DFT results

When a single Ni dopant replacing a host atom 3.7 Å under the Cu(110) surface is calculated with RPBE on rescaled rev-vdW-DF2 geometries (remark: the same calculation in rev-vdW-DF2 missed its lab check on pure metals), the substitutional defect formation energy E$_f$ (μ_Ni from ferromagnetic bulk Ni, μ_Cu from bulk Cu) is -0.03 eV. When a single N dopant replacing a host atom 2.2 Å under the W(110) surface (N shifts off the site during geometry optimization) is calculated with r2SCAN+rVV10 on rescaled rev-vdW-DF2 geometries (remark: the same calculation in rev-vdW-DF2 missed its lab check on pure metals), the substitutional incorporation energy (N source: gaseous NH$_3$ minus 3/2 H$_2$, W sink: crystalline W) is 2.93 eV and the E$_{segr}$ from a like site at 4.4 Å depth to this site (negative if exothermic) is -0.38 eV. When Ta in place of one Ru atom 0.7 Å below the Ru(10-10) surface is calculated with RPBE on rescaled rev-vdW-DF2 geometries (remark: the same calculation in rev-vdW-DF2 missed its lab check on pure metals), the substitutional energy of Ta at the Ru site (μ_Ta and μ_Ru from the pure solids) is -1.14 eV and the E$_{segr}$ from a like site at 4.6 Å depth to this site (negative if exothermic) is -0.40 eV. We ran RPBE on rescaled rev-vdW-DF2 geometries on P in place of one Rh atom in the top plane of the stepped Rh(211) surface (remark: the same calculation in rev-vdW-DF2 missed its lab check on pure metals) and found that its substitutional incorporation energy (P source: gaseous PH$_3$ minus 3/2 H$_2$, Rh sink: crystalline Rh) is -2.05 eV and its E$_{segr}$ from a like site at 4.5 Å depth to this site (negative if exothermic) is -2.17 eV. We ran rev-vdW-DF2 on C substituting for one Ni atom at a depth of 3.3 Å in Ni/Si-terminated NiSi(010) (shortest axis b, longest axis c, carbon relaxes out of the lattice site) (remark: this method missed its lab check on pure metals) and found that its substitutional defect formation energy E$_f$ (μ_C from gas-phase CH$_4$ minus 2 H$_2$, μ_Ni from the ferromagnetic elemental solid) is 4.19 eV and its E$_{segr}$ from a like site at 5.0 Å depth to this site (negative if exothermic) is -0.22 eV. When Ru in place of one Mo atom 2.4 Å below the Si-terminated hexagonal MoSi2(10-11) surface is calculated with rev-vdW-DF2 (remark: this method missed its lab check on pure metals), the substitutional energy of Ru at the Mo site (μ_Ru and μ_Mo from the pure solids) is -0.26 eV and the E$_{segr}$ from a like site at 4.6 Å depth to this site (negative if exothermic) is -0.46 eV. We ran r2SCAN+rVV10 on rescaled rev-vdW-DF2 geometries on P in place of one Ti atom 0.6 Å below the Si/Ti-terminated C54-TiSi2(131) surface (axes a < b < c, P relaxes off the site) (remark: the same calculation in rev-vdW-DF2 missed its lab check on pure metals; run without spin, though it may be magnetic; metastable, as the impurity lies lower away from the site) and found that its substitutional incorporation energy (P source: gaseous PH$_3$ minus 3/2 H$_2$, Ti sink: crystalline Ti) is 2.28 eV and its E$_{segr}$ from a like site at 4.6 Å depth to this site (negative if exothermic) is -1.59 eV. When Co(0001) (FM state) with Ge on one Co site 1.9 Å deep is calculated with r2SCAN+rVV10 on rescaled rev-vdW-DF2 geometries (remark: the same calculation in rev-vdW-DF2 missed its lab check on pure metals), the E$_f$(Ge_Co) vs. solid Ge and FM bulk Co is 0.10 eV and the E$_{segr}$ from a like site at 4.0 Å depth to this site (negative if exothermic) is 0.24 eV. We ran r2SCAN+rVV10 on rescaled rev-vdW-DF2 geometries on the Al$_3$Ta(110) slab with one Ru atom substituted at the Ta site 1.3 Å below its Al-terminated surface (remark: the same calculation in rev-vdW-DF2 missed its lab check on pure metals) and found that its substitutional energy of Ru at the Ta site (μ_Ru and μ_Ta from the pure solids) is 0.15 eV and its E$_{segr}$ from a like site at 4.0 Å depth to this site (negative if exothermic) is 0.05 eV. When Zn-doped stepped Ir(211) (one substitutional dopant in the top plane) is calculated with r2SCAN+rVV10 on rescaled rev-vdW-DF2 geometries (remark: the same calculation in rev-vdW-DF2 missed its lab check on pure metals), the substitutional energy of Zn at the Ir site (μ_Zn and μ_Ir from the pure solids) is -1.37 eV and the E$_{segr}$ from a like site at 4.6 Å depth to this site (negative if exothermic) is -1.33 eV. We ran BEEF-vdW on rescaled rev-vdW-DF2 geometries on Cu substituting for one Al atom at a depth of 4.2 Å in Al/Ru-terminated RuAl(110) (remark: the same calculation in rev-vdW-DF2 missed its lab check on pure metals) and found that its substitutional energy of Cu at the Al site (μ_Cu and μ_Al from the pure solids) is 2.23 eV. When Pd_Ti substitutional defect in amorphous TiN (average over sites) is calculated with PBEsol on r2SCAN geometries (remark: not checked against measurements; a learned potential made the glass), the substitution energy relative to bulk Pd and bulk Ti is 3.31 eV. When a tetragonal WSi$_2$(112) slab with one atom of its terminating Si plane replaced by F (F shifts off the site during geometry optimization) is calculated with BEEF-vdW on rescaled rev-vdW-DF2 geometries (remark: the same calculation in rev-vdW-DF2 missed its lab check on pure metals), the substitution energy of F for Si (F referenced to gas-phase HF minus ½ H$_2$, Si to solid Si) is -0.25 eV and the E$_{segr}$ from a like site at 4.4 Å depth to this site (negative if exothermic) is -3.79 eV. When a single Br dopant replacing a host atom 4.7 Å under the Al(111) surface is calculated with r2SCAN+rVV10 on rescaled rev-vdW-DF2 geometries (remark: the same calculation in rev-vdW-DF2 missed its lab check on pure metals), the substitution energy of Br for Al (Br referenced to gas-phase HBr minus ½ H$_2$, Al to solid Al) is 2.54 eV. We ran r2SCAN+rVV10 on rescaled rev-vdW-DF2 geometries on C in place of one Ti atom 3.8 Å below the Si/Ti-terminated Ti5Si3(0001) surface (C relaxes off the site) (remark: the same calculation in rev-vdW-DF2 missed its lab check on pure metals; the slab may have a lower magnetic state) and found that its E$_{sub}$ (C from CH$_4$(g) − 2 H$_2$(g), Ti to Ti(s)) is 5.50 eV. When substitutional Ru at the Co site 0.2 Å below the Al/Co-terminated CoAl(110) surface is calculated with BEEF-vdW on rescaled rev-vdW-DF2 geometries (remark: the same calculation in rev-vdW-DF2 missed its lab check on pure metals; run without spin, though it may be magnetic), the E$_f$(Ru_Co) vs. solid Ru and FM bulk Co is -0.17 eV and the E$_{segr}$ from a like site at 4.1 Å depth to this site (negative if exothermic) is -0.01 eV. When Ir_Pd substitutional defect in amorphous Pd$_{78}$Cu$_6$Si$_{16}$ (average over sites) is calculated with RPBE on r2SCAN geometries (remark: not checked against measurements; a learned potential made the glass), the substitution energy relative to bulk Ir and bulk Pd is 0.82 eV. We ran RPBE on rescaled rev-vdW-DF2 geometries on Si-terminated NbSi$_2$(10$\bar{1}$2) with one Si atom in the surface plane replaced by Ge (remark: the same calculation in rev-vdW-DF2 missed its lab check on pure metals) and found that its substitutional energy of Ge at the Si site (μ_Ge and μ_Si from the pure solids) is -0.15 eV and its E$_{segr}$ from a like site at 4.1 Å depth to this site (negative if exothermic) is -0.61 eV. We ran RPBE on r2SCAN geometries on Sn_Ti substitutional defect in amorphous Ti$_{42}$C$_{17}$N$_{41}$ (average over sites) (remark: not checked against measurements; a learned potential made the glass) and found that its substitution energy relative to bulk Sn and bulk Ti is 5.22 eV. We ran RPBE on rescaled rev-vdW-DF2 geometries on Sb substituting for one Si atom at a depth of 3.0 Å in Si-terminated NiSi$_2$(111) (remark: the same calculation in rev-vdW-DF2 missed its lab check on pure metals) and found that its substitutional incorporation energy (Sb source: gaseous SbH$_3$ minus 3/2 H$_2$, Si sink: crystalline Si) is 0.71 eV and its E$_{segr}$ from a like site at 4.6 Å depth to this site (negative if exothermic) is -0.02 eV. When Ni substituting for one Al atom at a depth of 5.4 Å in Al-terminated Al$_3$Ti(110) is calculated with RPBE on rescaled rev-vdW-DF2 geometries (remark: the same calculation in rev-vdW-DF2 missed its lab check on pure metals), the substitutional defect formation energy E$_f$ (μ_Ni from ferromagnetic bulk Ni, μ_Al from bulk Al) is 0.40 eV. When the Si_Ti point defect 1.3 Å beneath the Al-terminated (110) surface of γ-TiAl (indexed on the four-atom unit cell) is calculated with RPBE on rescaled rev-vdW-DF2 geometries (remark: the same calculation in rev-vdW-DF2 missed its lab check on pure metals), the substitutional energy of Si at the Ti site (μ_Si and μ_Ti from the pure solids) is -0.14 eV and the E$_{segr}$ from a like site at 4.2 Å depth to this site (negative if exothermic) is -0.17 eV. We ran RPBE on rescaled rev-vdW-DF2 geometries on substitutional Pd at the Sc site 0.2 Å below the Al/Sc-terminated Al$_3$Sc(111) surface (remark: the same calculation in rev-vdW-DF2 missed its lab check on pure metals) and found that its substitutional energy of Pd at the Sc site (μ_Pd and μ_Sc from the pure solids) is 0.44 eV and its E$_{segr}$ from a like site at 4.9 Å depth to this site (negative if exothermic) is -0.62 eV. We ran BEEF-vdW on rescaled rev-vdW-DF2 geometries on Cl in place of one Mo atom 4.0 Å below the stepped Mo(321) surface (remark: the same calculation in rev-vdW-DF2 missed its lab check on pure metals) and found that its substitution energy of Cl for Mo (Cl referenced to gas-phase HCl minus ½ H$_2$, Mo to solid Mo) is 4.04 eV.